At the MEAM (force field) level, alpha-titanium (+0.8% biaxial strain parallel to (0001)) shows an energy relative to the unstrained cell of 1.301 meV/atom and a mean in-plane stress, positive in tension of 1.457 GPa.
According to non-SCC DFTB (tight binding), c-boron nitride (-3% uniaxial strain parallel to [110]) has an energy relative to the unstrained cell of 13.07 meV/atom and a uniaxial stress, positive in tension of -23.02 GPa.
At the DFT (PBEsol) level, trigonal ordered Ge0.25Si0.75 in P3m1 (-3% (0001) biaxial strain, out-of-plane dimension fixed) shows an energy relative to the unstrained cell of 27.98 meV/atom and a mean in-plane stress, positive in tension of -7.706 GPa.
According to PET-OMat-S (machine-learned potential), rock-salt MgS in Fm-3m (+2% biaxial strain in the (001) plane, other dimensions held) has an energy relative to the unstrained cell of 7.309 meV/atom and a mean in-plane stress, positive in tension of 3.166 GPa.
At the PET-MAD-S 1.6 (machine-learned potential) level, ZB indium(III) phosphide (-1.2% uniaxial strain parallel to [110]) shows an energy relative to the unstrained cell of 1.125 meV/atom and a uniaxial stress, positive in tension of -1.084 GPa.
At the DFT-LDA level, tetragonal ordered Ga0.5Al0.5Sb in P-4m2 (+0.75% biaxial strain parallel to (001)) shows an energy relative to the unstrained cell of 0.887 meV/atom and a mean in-plane stress, positive in tension of 0.666 GPa.
At the PET-OMAD-S (machine-learned potential) level, sphalerite (zinc(II) sulfide) (-3% biaxial strain parallel to (001)) shows an energy relative to the unstrained cell of 10.40 meV/atom and a mean in-plane stress, positive in tension of -2.965 GPa.
According to SCAN, cubic zinc(II) oxide in F-43m (-1.5% uniaxial strain parallel to [111]) has an energy relative to the unstrained cell of 1.461 meV/atom and a uniaxial stress, positive in tension of -2.201 GPa.